First-principles data

According to r²SCAN+rVV10, BaSe(100) with a CdCl2(0001) overlayer, coincidence cell 2 has a work of separation of 0.243 J/m², a shortest distance across the interface of 3.60 Å and a dipole potential step across the interface of -0.0633 eV. At the r²SCAN+rVV10 level, P63/mmc Mg(0001) on P-3m1 MgO2H2(0001) (remark: this method failed a lab check: work of separation) shows a work of separation of 0.251 J/m². At the r²SCAN+rVV10 level, ZnIn2Se4(100) with an InGaP2(100) [zincblende (110)] overlayer shows a work of separation of 0.558 J/m², a shortest distance across the interface of 2.44 Å and a dipole potential step across the interface of 0.00747 eV. According to r²SCAN+rVV10, ZnSiN2(010) with a Sb(0001) overlayer (remark: this method failed a lab check: work of separation) has a work of separation of 0.573 J/m². At the r²SCAN+rVV10 level, InGaSb2(112) [zincblende (110)] with a Mg2Si(110) overlayer shows a work of separation of 1.40 J/m², a shortest distance across the interface of 2.49 Å and a dipole potential step across the interface of -0.556 eV. At the r²SCAN+rVV10 level, KInTe2(211) with a KCl(100) overlayer shows a work of separation of 0.228 J/m², a shortest distance across the interface of 2.71 Å and a dipole potential step across the interface of -0.500 eV. According to r²SCAN+rVV10, KCl(100) with a Na2S(110) overlayer has a work of separation of 0.440 J/m², a shortest distance across the interface of 2.91 Å and a dipole potential step across the interface of 0.859 eV. According to r²SCAN+rVV10, R-3c Al2O3(0001) on F-43m InP(111)B has a work of separation of 1.14 J/m², a shortest distance across the interface of 2.11 Å and a dipole potential step across the interface of 0.273 eV. At the r²SCAN+rVV10 level, Ti2O(10-10) with a CrO2(110) overlayer, coincidence cell 3 shows a work of separation of 6.23 J/m², a shortest distance across the interface of 1.89 Å and a contact potential of 2.41 eV. According to r²SCAN+rVV10, InGaAs2(100) [zincblende (110)] with a RbHoSe2(10-14) overlayer has a work of separation of 0.585 J/m², a shortest distance across the interface of 2.73 Å and a dipole potential step across the interface of -1.05 eV. According to r²SCAN+rVV10, CuInS2(110) with a CaZrO3(100) overlayer has a work of separation of 1.13 J/m², a shortest distance across the interface of 2.13 Å and a dipole potential step across the interface of -0.589 eV. At the r²SCAN+rVV10 level, cubic HfO2(111) with a MgCl2(0001) overlayer, coincidence cell 2 shows a work of separation of 0.241 J/m², a shortest distance across the interface of 3.12 Å and a dipole potential step across the interface of -0.120 eV. According to r²SCAN+rVV10, bilayer LuCl(OH)2 has a work of separation of 0.780 J/m², a shear stiffness of 45.7 GPa/nm and a vertical gap between the layers' outermost atomic centres of 0.936 Å. At the r²SCAN+rVV10 level, Os(0001) in contact with VC(001) shows a work of separation of 3.27 J/m², a work of adhesion (capped at twice the metal surface energy) of 3.27 J/m², a Young's contact angle of 95.9 ° and an interface spacing of 1.62 Å. According to r²SCAN+rVV10, Ca2SnO4(010) with a Zr(0001) overlayer (remark: this method failed a lab check: work of separation) has a work of separation of 4.58 J/m². At the r²SCAN+rVV10 level, Rb2HgO2(001) with a NaBr(100) overlayer, coincidence cell 2 shows a work of separation of 0.216 J/m², a shortest distance across the interface of 2.23 Å and a dipole potential step across the interface of 1.23 eV.